Calculated properties

DFT-r2SCAN gives NaLiTa2S4 (space group P-3m1) (under biaxial strain of -0.5% in the (0001) plane) a lowest zone-center optical phonon frequency (negative if imaginary) of 45.87 cm⁻¹.
DFT-HSE06 gives Y2CuAgSn (space group Amm2) (pressurized to 4 GPa) a volume per atom of 21.6 Å3/atom.